Crystal & Space group & Case & Functional & Remark & Result \\
\hline
elementary step AlI$_2$(ads) + CuCl(ads) → AlClI$_2$(ads) + Cu(ads) on θ-CuAl$_2$(101) (Al/Cu termination) & - & - & rev-vdW-DF2 & this method puts whole depositions too far uphill & ΔE$_r$ (each adsorbed species calculated separately) -0.27 eV \\
non-crystalline In–Ga–Zn oxide with [In]:[Ga]:[Zn] = 10:1:1 & - & O atom (bonded to 3 In and 1 Zn; to 3 In without the defect; 2.79 Å from the defect) at interstitial H (charge -1; as H on metal; nearest metals In at 1.8 Å, In at 2.8 Å, Zn at 2.9 Å, Ga at 3.2 Å and In at 3.2 Å) & r2SCAN & such values missed their lab check; a learned potential made the glass; usually not the lowest form at this charge; includes a lasting rearrangement of the glass & C_Q(¹⁷O) 2.63 MHz; EFG tensor asymmetry 0.68 \\
SiH$_3$N(CH$_3$)$_2$(ads) → N(CH$_3$)$_2$(ads) + SiH$_3$(ads) on NbSi$_2$(10$\bar{1}$2) (Si termination, F precoverage 16.3 nm⁻²) & - & 1.53 nm² cell & harmonic transition-state theory on RPBE//rev-vdW-DF2 & the surface itself rearranges; it may split as it lands; the layer has a lower arrangement that the search missed; a structure isn't fully relaxed; the layer rearranges into a higher form than its reference, and a lower one may exist; may include a further rebuilding of the surface; the barrier may be too low, as DFT didn't follow the whole path; may be too fast, as any rise to the separated fragments isn't counted & base-10 logarithm of the forward reaction rate constant in s⁻¹ at 200 °C -15.5; base-10 logarithm of the forward reaction rate constant in s⁻¹ at 300 °C -10.7; base-10 logarithm of the forward reaction rate constant in s⁻¹ at 400 °C -7.3 \\
aqueous conversion of [Sn(CH2N5)(OH)(H2O)2] (distorted seesaw, singlet, ligand bound by 1 ring N) to [Sn(CH2N5)(OH)(H2O)] (trigonal pyramidal, singlet, ligand bound by 1 ring N) & - & balanced by liquid water; ligand, in any protonation state: 5-aminotetrazolate & PBE0-D3(BJ)/SMD//B3LYP-D4 with no outer waters & not checked against measurements & change in standard Gibbs free energy at 25 °C -5.6 kJ mol⁻¹ \\
sinoite (disilicon dinitride oxide) & - & Sc$_\text{Si}$, charge -1, atom: O with 1 Si at 1.59 Å and 1 Sc at 1.91 Å, 1.9 Å from the defect & r2SCAN ΔSCF & such values missed their lab check & change in oxygen 1s binding energy from its perfect-crystal value -2.24 eV; initial-state contribution to the O 1s core-level shift relative to the perfect crystal -1.82 eV; final-state contribution to the O 1s core-level shift relative to the perfect crystal -0.42 eV \\
TiSi & Pnma & interstitial Ni & optB86b-vdW on r2SCAN geometries & not checked against measurements & solution energy of Ni relative to bulk Ni 1.35 eV \\
4H-carborundum & - & (Mg$_\text{Si}$–B$_\text{C}$) defect complex, 4H polytype, charge 0, spin 1/2, on the hexagonal site of Si and the quasi-cubic site of C, about C1 symmetry, nucleus: Mg with 3 C at 2.05 to 2.15 Å and 1 B at 2.29 Å, part of the defect, 2.15 Å from the atom with the most spin & r2SCAN on HSE06 geometries & this charge is never the stable one; the isotropic part lacks core polarization & isotropic hyperfine constant a(²⁵Mg) 7.88 MHz; anisotropic ²⁵Mg hyperfine coupling constant b (A∥ = a + 2b) -2.72 MHz \\
the reaction Si2H6* + Br* → SiH3SiH2* + HBr* on Mo/Si-terminated tetragonal MoSi2(110) & - & - & harmonic transition-state theory on r2SCAN+rVV10//rev-vdW-DF2 & the same calculation in rev-vdW-DF2 missed its lab check on barriers; an adsorbate has partly split & log₁₀(k$_1$/s⁻¹), forward step, per site with θ = 1 for each adsorbed reactant, T = 200 °C 0.6; log₁₀(k$_1$/s⁻¹), forward step, per site with θ = 1 for each adsorbed reactant, T = 300 °C 2.7; log₁₀(k$_1$/s⁻¹), forward step, per site with θ = 1 for each adsorbed reactant, T = 400 °C 4.2; log10 of the reverse rate coefficient in s⁻¹ per surface site at 300 °C, for unit coverages of the reacting species 10.3 \\
interstitial N in the Ru(10$\bar{1}$1) subsurface & - & the most weakly bound atom of an adsorbed layer of 10.6 N atoms/nm² (7 per cell), with the others left on the surface, most stable site up to 2.15 Å deep & r2SCAN+rVV10 on rescaled rev-vdW-DF2 geometries & the same calculation in rev-vdW-DF2 missed its lab check on pure metals; reference state: metastable, as a structure with two adatoms bonded lies lower & E$_{rel}$ with respect to N_ads 0.22 eV \\
RhCl(CO)$_2$ adsorbate on RhSi(011) in the MnP structure type (axis setting b < a < c), Si-terminated and precovered with 20.2 Rh atoms per nm² & - & 1.58 nm² cell & rev-vdW-DF2 & the surface itself rearranges; an adsorbed state may be short-lived; it may split as it lands & net adsorbate charge (Bader partitioning of the electron density) -0.75 e; change in work function due to adsorption 0.49 eV; highest harmonic wavenumber of the adsorbate 1812 cm^-1 \\
β-Si$_3$N$_4$(0001) terminated with 6.0 NH$_2$ and 6.0 NH groups per nm² & - & reaction N-Si(SiCl3)Cl2* + N2H4 → N-Si(SiCl3)Cl(NHNH2)* + HCl (co-reactant's ligand exchange; following N-H* + Si2Cl6 → N-Si(SiCl3)Cl2* + HCl; the grafted Si is bonded to one NH of the surface; SiCl3 = trichlorosilyl), 1.50 nm² cell & ωB97M-V//r2SCAN+rVV10 & r2SCAN+rVV10 missed its lab check on barriers; a higher saddle may lie on the way & activation barrier relative to the adsorbed state 0.88 eV; E$_{TS}$ relative to separated reactants 0.12 eV; E$_a$,rev (from adsorbed products) 0.72 eV; energetic span of the reaction path, desorption included (largest rise from any state to a later one) 1.07 eV \\
non-crystalline In–Ga–Zn oxide with [In]:[Ga]:[Zn] = 2:3:1 & - & O atom (of a hydroxyl; neighbours In at 2.23 Å (which has 6 O), In at 2.26 Å (5 O), In at 2.40 Å (6 O); H at 0.984 Å; 0.98 Å from the defect) at interstitial H (charge +1; as a hydroxyl; nearest metals Ga at 2.5 Å, In at 2.6 Å, In at 2.6 Å, In at 2.8 Å and Zn at 3.2 Å), 1 eV broadening, energy scale calibrated to ZnO's measured peak & r2SCAN with half a core hole & such values missed their lab check; a learned potential made the glass; includes a lasting rearrangement of the glass & X-ray absorption onset E$_{onset}$ at the O K edge (0.25 Mb criterion) 533.47 eV; O K-edge XAS centroid (528–548 eV) 539.59 eV; location of the 1st of 2 maxima in the O K-edge absorption cross-section 534.9 eV; absorption peak position E$_{peak}$ at the O K edge (peak 2 of 2) 539.3 eV \\